With PET-OMAD-S (machine-learned potential), we obtain for Hg₃STe₂ (P3m1) an arithmetic mean of the Voigt and Reuss shear moduli of 11.66 GPa, a Young's modulus (Voigt–Reuss–Hill average) of 32.13 GPa, an elastic stiffness constant C11 of 58.78 GPa, an elastic stiffness constant C12 of 38.41 GPa, an elastic stiffness constant C13 of 31.64 GPa and an elastic stiffness constant C33 of 74.89 GPa.
Calculations on GaInAl2N4 (C2/m) (+0.75% uniaxial strain along [001]) with HSE06 hybrid DFT yield a maximum distance from Al to its first-shell neighbors of 2.196 Å and an avg. transverse strain εT of -0.168 %.